Computed values

According to r2SCAN, PbSiCSn [R3m] has a cell volume per atom of 22.4 Å³ per atom.
According to PBEsol+D3(BJ), BeCd$_{2}$S$_{2}$Se [Imm2] has a cell volume per atom of 21.2 Å³ per atom.
At the PBEsol level, W$_{2}$MoSi [Ama2] shows a cell volume per atom of 14.6 Å³ per atom.
At the LDA level, SnHfSi$_{2}$O$_{8}$ [Cmmm] shows a cell volume per atom of 9.7 Å³ per atom.
According to SevenNet-0 (machine-learned potential), CdSiF6 [Fm-3m] has a cell volume per atom of 15.5 Å³ per atom.
At the r2SCAN level, Fe$_{6}$MnPdB$_{4}$ [Amm2] shows a cell volume per atom of 9.6 Å³ per atom.
According to r2SCAN+SOC, CaInAuAl [Cmc2$_{1}$] has a cell volume per atom of 21.6 Å³ per atom.
According to r2SCAN+SOC, Nb4Rh4Sn3Sb [P-43m] (-1% biaxial strain in the (111) plane) has a cell volume per atom of 19.4 Å³ per atom.
According to LDA, W2IrPt [Pmmm] has a cell volume per atom of 14.6 Å³ per atom.
At the MACE-MPA-0 (machine-learned potential) level, Rb3Cr3Se2S4 [P1] shows a cell volume per atom of 23.1 Å³ per atom.
According to LDA, SiGe [P3m1] has a cell volume per atom of 20.9 Å³ per atom.
At the PET-OMAD-S (machine-learned potential) level, HgCd$_{2}$S$_{2}$Se [Imm2] shows a cell volume per atom of 26.0 Å³ per atom.
At the PET-MAD-S 1.6 (machine-learned potential) level, NaLuPo$_{2}$ [R$\bar{3}$m] (uniaxially strained by +0.8% along [11$\bar{2}$0]) shows a cell volume per atom of 32.4 Å³ per atom.
At the PBEsol level, chalcopyrite magnesium germanium phosphide shows a cell volume per atom of 21.9 Å³ per atom.
At the r2SCAN+rVV10 level, HfZrTa$_{2}$N$_{4}$ [Pmm2] shows a cell volume per atom of 11.1 Å³ per atom.
At the WC level, PbSeS [Pmn2$_{1}$] shows a cell volume per atom of 29.3 Å³ per atom.
According to MACE-MPA-0 (machine-learned potential), Cs$_{2}$Pd$_{2}$PtSe$_{4}$ [Fmmm] has a cell volume per atom of 30.6 Å³ per atom.
According to HSE06, Pd2CuSn4 [R-3m] has a cell volume per atom of 20.8 Å³ per atom.
According to revTPSS, Sc$_{6}$Sn$_{2}$O [Fm$\bar{3}$m] has a cell volume per atom of 19.7 Å³ per atom.
At the PBEsol level, SrZnSO$_{5}$ [C2/c] shows a cell volume per atom of 10.9 Å³ per atom.
According to OFR2, Zr$_{3}$ScAu$_{4}$ [I4mm] has a cell volume per atom of 19.5 Å³ per atom.
According to PET-MAD-S 1.6 (machine-learned potential), Pd$_{4}$AuIn [C2/m] (at 6 gigapascals) has a cell volume per atom of 15.5 Å³ per atom.
According to PBEsol, PdPt$_{3}$Sn$_{4}$ [Pm] has a cell volume per atom of 19.2 Å³ per atom.
At the SevenNet-0 (machine-learned potential) level, AlBAsSb [R3m] (remark: doubtful: it relaxed to a cell whose proportions differ from the given one's by over 8%) shows a cell volume per atom of 20.2 Å³ per atom.
According to PET-MAD-S 1.6 (machine-learned potential), RbCl$_{2}$F [P4/mmm] (uniaxially strained by -0.5% along [100]) has a cell volume per atom of 26.8 Å³ per atom.
At the MS-B86bl level, In$_{2}$GaAlN$_{4}$ [P$\bar{4}$2m] (-1% equibiaxial strain in (001)) shows a cell volume per atom of 13.2 Å³ per atom.
At the PBEsol level, Cs5H4F [R-3m] shows a cell volume per atom of 29.5 Å³ per atom.
According to r2SCAN, ThCr2Si2-type SrCo$_{2}$Si$_{2}$ has a cell volume per atom of 16.5 Å³ per atom.
According to optPBE-vdW, SrTiF$_{5}$ [C2/c] has a cell volume per atom of 17.0 Å³ per atom.
At the PBEsol level, ordered Ge$_{0.4}$Sn$_{0.6}$ [R3m] (+4.5% equibiaxial strain in (0001)) shows a cell volume per atom of 31.9 Å³ per atom.
At the PET-OMat-S (machine-learned potential) level, RuTaCN [Amm2] shows a cell volume per atom of 10.6 Å³ per atom.
At the PET-MAD-S 1.6 (machine-learned potential) level, HfNbCN [I4$_{1}$md] shows a cell volume per atom of 11.6 Å³ per atom.